Calculated properties

| Compound | Space group | Case | Theory | Result |
|---|---|---|---|---|
| GaMoO4F | P4/nmm | holes | r²SCAN + spin-orbit coupling | Seebeck coefficient S at T = 600 K and doping concentration 1e+18 cm⁻³ 714 uV/K; Seebeck coefficient S at T = 600 K and doping concentration 1e+19 cm⁻³ 516 uV/K; Seebeck coefficient S at T = 600 K and doping concentration 1e+20 cm⁻³ 321 uV/K; Seebeck coefficient S at T = 600 K and doping concentration 1e+21 cm⁻³ 153 uV/K |
| monoclinic tritin tetroxide | P21/c, no. 14 | O 1s core electrons | HSE | core-level binding energy referenced to the VBM 528.27 eV |